DFT results

formula & symmetry & case & method & remark & result & experimental value \\
\hline
Si2ZrTiO8 & Pmm2, No. 25 & - & DFT (PBEsol) & doubtful: it includes the strain energy of another functional's geometry & E_form -2.90 eV/atom & - \\
PdAu2 & I4/mmm & (001) surface, 6.0 Å film & WC & - & work function Φ 5.28 eV & - \\
rock-salt MgS & Fm-3m & (001) surface, 15.5 Å film & DFT (PBE) & - & electron affinity 2.64 eV & - \\
AgLi3 & Fm-3m, No. 225 & neutral missing silver atom (v_Ag), Li-rich environment, 32 atoms per supercell & WC & doubtful: it includes the strain energy of another functional's geometry & ΔE_f 0.30 eV & - \\
Hf2TiS6 & C2/m & - & DFT-LDA & - & average volume per atom 19.6 Å3/atom & - \\
ordered AlP0.25As0.75 & Pmm2, No. 25 & neutral antisite arsenic on the phosphorus sublattice (As_P), relative to the pure elements, supercell of 32 atoms & DFT (PBEsol) & - & ΔE_f 0.28 eV & - \\
Cd6S3SeTe2 & P3m1 & neutral S vacancy (site 3 of 3), 36-atom cell, from the pure elements & DFT-LDA & doubtful & ΔE_f 3.01 eV & - \\
(11-20) ordered AlAs0.5Sb0.5 surface & R3m, No. 160 & film thickness 10.6 Å & DFT (PBE) & - & E_surf 0.56 J/m² & - \\
(001) BC8 silicon surface & - & 10.0 Å layer with hydrogen surface passivation & DFT (PBE) & - & ionization potential (IP) 4.30 eV & - \\
HgCd5Te6 & P3m1, No. 156 & neutral missing cadmium atom (v_Cd) (site 5 of 5), supercell of 36 atoms & WC & doubtful: the moment doesn't fit the electron count, so bands are partly filled on this k-mesh & net magnetic moment of the simulation cell (spin only) 0.759 μB; highest spin moment of any atom 0.070 μB & - \\
(100) barium hydride chloride surface & P4/nmm, No. 129 & film thickness 4.4 Å & PBE+D3 & - & electron affinity 1.66 eV & - \\
NaCl-type SmO & - & - & DFT (PBE) & - & highest spin moment of any atom 5.617 μB & - \\
(001) B20 nickel monosilicide surface & P213, No. 198 & film thickness 11.3 Å & r2SCAN meta-GGA & - & work function Φ 4.80 eV & NiSi (Pnma): work function = 4.82 eV \\
ordered CdSe0.5Te0.5 & P3m1, No. 156 & - & PET-OMat-S (machine-learned potential) & - & average volume per atom 33.1 Å3/atom & - \\
(110) PtMnSb surface & F-43m, No. 216 & film thickness 11.0 Å & DFT (PBE) & - & E_surf 1.01 J/m² & - \\
ordered Ge1.5Si1.5N4 & R3, No. 146 & neutral missing nitrogen atom (v_N) (next to 3 Si), supercell of 28 atoms & SCAN & - & net magnetic moment of the simulation cell (spin only) 1 μB; highest spin moment of any atom 0.106 μB & - \\
(100) α-LiSiNO surface & - & film thickness 13.0 Å & PET-OMat-S+D3(BJ) (machine-learned potential) & - & E_surf 1.97 J/m² & - \\
(110) Al2CuRu surface & P4/mmm, No. 123 & film thickness 10.7 Å & DFT-LDA & doubtful & electronic DOS g(E_F) 0.355 states/eV per atom & - \\
(11-20) NiAs-type chromium monotelluride surface & - & film thickness 4.1 Å & WC & - & N(E) within ~0.4 eV of E_F 0.638 states/eV per atom; spin polarization ratio near the Fermi energy 94.63 %; highest spin moment of any atom 4.174 μB & - \\
VMo2WS6O2 & Cm, No. 8 & - & PBE+D3(BJ) & - & E_form -1.19 eV/atom & - \\
L10 NiFe & - & - & r2SCAN meta-GGA & - & N(E) within ~0.4 eV of E_F 0.558 states/eV per atom; spin polarization ratio near the Fermi energy -54.12 %; highest spin moment of any atom 2.880 μB & Fe0.5Ni0.5 (alloy, Fm-3m): ordered moment = 2.54 μB (single crystal, for Fe, 300 K, disordered, neutron scattering) \\
BaSrMn2O6 & P63/mmc & - & r²SCANh & not the ground state; doubtful: it includes the strain energy of another functional's geometry & mixing energy relative to SrMnO3 and BaMnO3 in the P63/mmc structure 26.63 meV/atom & - \\
Sc4InN5 & I4/mmm & - & r²SCAN+D3(BJ)-ATM & - & calculated band gap 0.60 eV & - \\
(11-20) ordered Ga0.5Al0.5N surface & P3m1, No. 156 & film thickness 7.9 Å & DFT (PBE) & doubtful: it includes the strain energy of another functional's geometry & E_surf 2.02 J/m² & - \\
1T-TiSe2 & P-3m1 & sheet, 1 layer & DFT (PBEsol) & doubtful: it includes the strain energy of another functional's geometry & E_form -1.10 eV/atom & - \\
Mo2S3Se & Pmn21 & Fe substituting for Mo (next to 6 S), 25% Fe & PBE+D3(BJ) & - & length of lattice vector a 3.203 Å; b-axis length 12.06 Å; lattice parameter c 5.456 Å; average nearest-neighbor distance at the 6-coordinate dopant site 2.287 Å; per-atom volume change ΔV/V_0 -1.922 % & - \\
(001) Ni3Fe2Mn surface & P2/m, No. 10 & film thickness 18.2 Å & DFT (PBEsol) & - & work function Φ 5.01 eV & - \\
(100) NiCoCaAs2 surface & I-4m2, No. 119 & film thickness 8.0 Å & DFT (PBEsol) & - & average nearest-neighbor distance 2.394 Å; film thickness (nucleus to nucleus) 6.703 Å; smallest interatomic separation 2.227 Å & - \\
(10-10) Ti3CN2 surface & P-3m1, No. 164 & film thickness 5.2 Å & r2SCAN meta-GGA & - & N(E) within ~0.2 eV of E_F 0.435 states/eV per atom & - \\
W3NbC4 & Imm2, No. 44 & - & DFT (PBE) & - & average volume per atom 10.8 Å3/atom & - \\
ordered Mg0.375Zn0.625S & Pm, No. 6 & - & r2SCAN meta-GGA & - & calculated max. energy gap near E_F 2.980 eV; calculated energy gap between occupied and unoccupied states 2.980 eV & - \\
ZrHfGe2O8 & C222, No. 21 & - & DFT (PBE) & - & bulk modulus B 168 GPa & - \\